Simulation summary

According to HSE06+D3, C2N2Zn in I-42d (at 4 GPa) has a calculated smallest direct gap of 6.914 eV.
According to r²SCAN-L, F6MgMnRb2 in Fm-3m (no spin) (remark: doubtful: it includes the strain energy of another functional's geometry) has an energy relative to the ferromagnetic start of 2861 meV per Mn atom.